Calculated properties

(010)-oriented monoclinic NbVC surface (space group C2/m, monoclinic), 9.0 Å thick layer
functional: r²SCAN+D3(BJ)-ATM
remark: doubtful: it includes the strain energy of another functional's geometry
surface energy per unit area: 3.33 J/m^2

MgY2Cu2 (space group P4/mbm), (100) surface, 11.4 Å film
functional: r2SCAN meta-GGA
surface energy per unit area: 1.32 J/m^2

(100)-oriented tetragonal CaPdAuAg surface (space group I-4m2, tetragonal), 8.3 Å thick layer
functional: HSE06 hybrid DFT
remark: doubtful: it includes the strain energy of another functional's geometry
surface energy per unit area: 0.81 J/m^2

Mg2Cd2HgS5 (space group Cm), (010) surface, 4.1 Å film
functional: DFT (PBEsol)
surface energy per unit area: 0.40 J/m^2

(11-20)-oriented hexagonal LiBaP surface (space group P-6m2, hexagonal), 4.4 Å thick layer
functional: r2SCAN meta-GGA
surface energy per unit area: 0.53 J/m^2

(010)-oriented monoclinic Cs2NH5 surface (space group Cm, monoclinic), 10.9 Å thick layer
functional: HSE06 hybrid DFT
surface energy per unit area: 0.13 J/m^2

(11-20)-oriented hexagonal V4GaGeC2 surface (space group P-6m2, hexagonal), 5.9 Å thick layer
functional: HSE12
remark: doubtful: it includes the strain energy of another functional's geometry
surface energy per unit area: 2.71 J/m^2

(001)-oriented orthorhombic Zn2ZrGe2 surface (space group Cmcm, orthorhombic), 9.5 Å thick layer
functional: HSE06 hybrid DFT
remark: doubtful: it includes the strain energy of another functional's geometry
surface energy per unit area: 1.33 J/m^2

(100)-oriented orthorhombic tricobalt boride surface (space group Pnma, orthorhombic), 12.7 Å thick layer
functional: r2SCAN meta-GGA
surface energy per unit area: 2.87 J/m^2

Ag4SnSb (space group P4/mmm), (110) surface, 5.2 Å film
functional: DFT (PBEsol)
surface energy per unit area: 0.52 J/m^2

(100)-oriented orthorhombic BeZnS2 surface (space group Pna21, orthorhombic), 12.4 Å thick layer
functional: DFT-LDA
remark: doubtful: it includes the strain energy of another functional's geometry
surface energy per unit area: 0.66 J/m^2

UBN (space group Cmcm), (100) surface, 3.5 Å film
functional: r2SCAN meta-GGA
surface energy per unit area: 2.54 J/m^2

(11-20)-oriented rhombohedral Cd2Zn3S2Te3 surface (space group R3m, rhombohedral), 8.4 Å thick layer
functional: r2SCAN meta-GGA
surface energy per unit area: 0.23 J/m^2

(001)-oriented tetragonal cadmium diarsenide surface (space group P41212, tetragonal), 5.1 Å thick layer
functional: DFT (PBEsol)
surface energy per unit area: 0.35 J/m^2

(100)-oriented tetragonal BaZn2Bi2 surface (space group I4/mmm, tetragonal), 5.0 Å thick layer
functional: DFT (PBEsol)
surface energy per unit area: 0.52 J/m^2

(100)-oriented tetragonal IrRhNi2 surface (space group I-4m2, tetragonal), 5.4 Å thick layer
functional: r²SCAN+rVV10
surface energy per unit area: 3.15 J/m^2